According to r2SCAN, In2SnSr8 [C2/m] has a bulk modulus B_0 of 20 GPa.
At the r2SCAN level, GeNi6Zn [P-6m2] shows a number of electrons in occupied 3d states per Ni atom of 8.9, an occupied Ni 3d band center relative to the Fermi level of -1.94 eV, a number of electrons in occupied 3d states per Zn atom of 10, an occupied Zn 3d band center relative to the Fermi level of -7.28 eV, a number of electrons in occupied 4s states per Ge atom of 1.5 and an occupied Ge 4s band center relative to the Fermi level of -9.92 eV.
At the r2SCAN with spin–orbit coupling level, GaNSc2V [P4/mmm] shows an orbital moment of V for c-axis magnetisation of -0.025 μ_B and an orbital magnetic moment of vanadium with spins along the a axis of -0.023 μ_B.
According to r2SCAN+rVV10, C6H10MnN8O [P-1] has a formation energy per atom of -0.10 eV/atom.
At the r2SCAN+rVV10 level, Rb3Nd2BiSe6 [C2/m] shows a density of states effective mass for electrons of 1.6 m_0, an effective density of states at the conduction band edge at 300 K of 5e+19 cm^-3, a ΔE to next CB of 0.21 eV, a hole mass of 1.7 m_0, a density of states effective mass of holes of 5.8 m_0 and an effective density of states at the valence band edge at 300 K of 3.5e+20 cm^-3.
At the r2SCAN+rVV10 level, C12H15ClN4O3 [P-1] shows a splitting of the top two valence bands of 0.01 eV.
According to HSE06, Br6FeNp [P-31m] has a magnitude of the largest Fe magnetic moment within atomic spheres of 3.67 μ_B and a magnitude of the largest Np magnetic moment within atomic spheres of 3.01 μ_B.
According to r2SCAN+rVV10, NiSe2 [P-3m1] has a ρ × λ (worst axis) of 15.1 ×10⁻¹⁶ Ω m².
According to r2SCAN+rVV10, SbSnSr [P4/nmm] has a number of electrons in occupied 5s states per Sn atom of 1.6, an occupied Sn 5s band center relative to the Fermi level of -7.05 eV, a number of electrons in occupied 5p states per Sn atom of 2.5, a number of electrons in occupied 5s states per Sb atom of 1.7, an occupied Sb 5s band center relative to the Fermi level of -8.80 eV and a number of electrons in occupied 5p states per Sb atom of 4.3.
According to r2SCAN with spin–orbit coupling, Ba3In2O9Te [P-3m1] has a SOC-corrected r2SCAN band gap of 0.90 eV.
At the r2SCAN level, K3S6TiU2 [C2/m] shows a mean Bader effective charge Q_B of K of 0.80 e, a mean Bader effective charge Q_B of U of 1.98 e, a mean Bader effective charge Q_B of Ti of 1.57 e and a mean Bader effective charge Q_B of S of -1.32 e.
According to r2SCAN+rVV10, Rb2AlBr5 [I4mm] has a first-neighbor distance r(Al–Br) of 2.32 angstrom and a first-neighbor distance r(Rb–Br) of 3.60 angstrom.
According to r2SCAN, Sr2PdPtGa4 [Amm2] has a reflectance at 450 nm of 43 %, a reflectance at 550 nm of 53 %, a reflectance at 633 nm of 63 % and a reflectance at 650 nm of 64 %.
According to r2SCAN+rVV10, HgO4U [Cmmm] has a splitting of the top two valence bands of 0.70 eV.
At the r2SCAN+rVV10 shifted to the HSE06 gap level, Cl8CsGe2Y [P-1] shows a refractive index for 589 nm light polarised at an angle of 35° to the a-axis of 1.83, a n(589 nm) at 18° from c of 1.88 and a refractive index at 589 nm for light polarized at 39° to b of 1.94.
According to r2SCAN+rVV10, Cs8In2O7 [P21/c] has a formation energy per atom of -1.54 eV/atom.
According to r2SCAN, CaCuMg4 [Pmma] has an atomic volume of 23.1 Å3/atom.
At the r2SCAN level, LaMg9Ga3 [C2/m] shows an average Bader volume of La of 28.8 Å^3, an average Bader volume of Mg of 11.2 Å^3 and an average Bader volume of Ga of 47.4 Å^3.
At the HSE06 level, BiGaCl [P-1] shows a calculated E_g (with SOC) of 0.94 eV.
According to r2SCAN, PbSnTeO6 [P-31c] has a density of states effective mass for electrons of 0.45 m_0, an effective density of states at the conduction band edge at 300 K of 7.6e+18 cm^-3, a ΔE to next CB of 0.81 eV, a hole mass of 0.73 m_0, a density of states effective mass of holes of 1.2 m_0 and an effective density of states at the valence band edge at 300 K of 3.1e+19 cm^-3.
At the r2SCAN level, CrInSe2 [R3m] shows a real part ε_1 of the complex permittivity for 633 nm light of 13 and an ε″(633 nm) of 11.
According to r2SCAN+U, Al3BCa4CrO14Si [P1] has a 45 component of the elastic stiffness tensor in Voigt notation of -7.1 GPa, a 46 component of the elastic stiffness tensor in Voigt notation of -2.7 GPa and a 56 component of the elastic stiffness tensor in Voigt notation of 3.0 GPa.
According to r2SCAN, Al3La2MgNi2 [Cm] has a number of electrons in occupied 3p states per Al atom of 2.3 and an occupied Al 3p band center relative to the Fermi level of -2.53 eV.
At the r2SCAN level, Ba8Ge2Si [C2/m] shows a rigidity modulus of 9.7 GPa, a Young's modulus (Y) of 24.5 GPa, a Poisson's ratio (μ) of 0.26, a mass density of 4.53 g cm⁻³, a bulk modulus (K) of 16.4 GPa and a universal anisotropy of 0.49.